Calculated properties

Task: estimate the PBE+D3(BJ) result for WHfSi₂O₈ (C2/m, no. 12).
Answer: density 6.147 g/cm³, mean distance to the nearest neighbour 1.774 Å, lattice constant b 2.837 Å, lattice constant c 7.016 Å, β of the conventional cell 91.06 ° and mean distance from the W site to its 6 nearest neighbours 2.011 Å

Experiment gives AuPb2 (I4/mcm) a = 7.32, c = 5.65 Å (CuAl2 type (C16), X-ray diffraction).
Q: What does LDA give for CuAl2-type AuPb₂?
A: The density is 13.77 g/cm³, the mean distance to the nearest neighbour is 2.980 Å, the lattice constant a is 7.246 Å, the lattice constant c is 5.617 Å and the mean distance from the Pb site to its 15 nearest neighbours is 3.481 Å.

Q: What does PBEsol give for ordered HgS₀.₅Se₀.₅ (Pmc2₁, no. 26)?
A: The density is 7.806 g/cm³, the mean distance to the nearest neighbour is 2.580 Å, the lattice constant a is 4.252 Å, the lattice constant b is 7.371 Å, the lattice constant c is 6.953 Å and the mean distance from the Hg site to its 4 nearest neighbours is 2.607 Å.

Task: estimate the PBEsol result for gallium lead silicide (Ga₄PbSi) (R3m, no. 160).
Answer: density 6.852 g/cm³, mean distance to the nearest neighbour 2.682 Å, lattice constant a 3.896 Å, lattice constant c 28.44 Å and mean distance from the Ga site to its first shell of neighbours 2.830 Å

Q: What does PBE give for In2NP (P-4m2)?
A: The density is 5.471 g/cm³, the mean distance to the nearest neighbour is 2.326 Å, the lattice constant a is 3.895 Å, the lattice constant c is 5.494 Å and the mean distance from the In site to its 4 nearest neighbours is 2.390 Å.

In experiments on CaC2 (I4/mmm), the density is 2.22 g/cm³ (specific gravity) and a = 3.87, c = 6.37 Å (C11 tetragonal).
Q: What does PBEsol give for calcium dicarbide (I4/mmm, no. 139)?
A: The density is 2.301 g/cm³, the mean distance to the nearest neighbour is 1.686 Å, the lattice constant a is 3.820 Å, the lattice constant c is 6.338 Å and the mean distance from the Ca site to its 10 nearest neighbours is 2.727 Å.

Experimentally, AlSb (F-43m) has a density of 4.3 g/cm³ and a = 6.136 Å (sphalerite, 298 K).
Task: estimate the PBEsol result for aluminium antimonide.
Answer: density 4.236 g/cm³, mean distance to the nearest neighbour 2.665 Å, lattice constant a 6.156 Å and mean distance from the Al site to its 4 nearest neighbours 2.665 Å

Task: estimate the PBE+D3(BJ) result for ScB₇N₈ (P-6m2, no. 187).
Answer: density 2.446 g/cm³, mean distance to the nearest neighbour 1.552 Å, lattice constant a 2.688 Å, lattice constant c 25.25 Å and mean distance from the Sc site to its 3 nearest neighbours 1.552 Å

Task: estimate the PBEsol result for ordered CuAl₀.₅Ga₀.₅O₂ (P312, no. 149).
Answer: density 5.725 g/cm³, mean distance to the nearest neighbour 1.875 Å, lattice constant a 5.045 Å and lattice constant c 11.36 Å

Task: estimate the PBEsol result for Ta₄CN₃ (Cmmm, no. 65).
Answer: density 15.20 g/cm³, mean distance to the nearest neighbour 2.172 Å, lattice constant a 6.226 Å, lattice constant b 8.793 Å, lattice constant c 3.105 Å and mean distance from the Ta site to its 6 nearest neighbours 2.199 Å

Task: estimate the PBE result for Zr₂CN (P4/mmm, no. 123).
Answer: density 6.878 g/cm³, mean distance to the nearest neighbour 2.324 Å, lattice constant a 3.291 Å, lattice constant c 4.648 Å and mean distance from the Zr site to its 6 nearest neighbours 2.326 Å

Task: estimate the LDA result for TiTaSi2 (Pmmm).
Answer: density 8.117 g/cm³, mean distance to the nearest neighbour 2.565 Å, lattice constant a 3.516 Å, lattice constant b 3.737 Å, lattice constant c 4.438 Å and mean distance from the Ta site to its 12 nearest neighbours 2.766 Å